DFT results

1. W at the symmetric Σ3 (111)[1-10] tilt GB in body-centered cubic Mo, substituting for Mo, 2.91 solute atoms per nm²: DFT (r2SCAN) (remark: the solute's site lies off the boundary plane) minimum W-Mo distance 2.73 angstrom, Bader charge of the W solute -0.12 e, additional expansion perpendicular to the boundary plane vs. the clean boundary 0.00 angstrom